1. ordered W₀.₂Mo₀.₈S₂ [Cm]: rVV10 softest optical mode frequency at q = 0 (negative if unstable) 68.12 1/cm
2. VPd2Zn [P4/mmm]: SevenNet-l3i5 (machine-learned potential) softest optical mode frequency at q = 0 (negative if unstable) 83.15 1/cm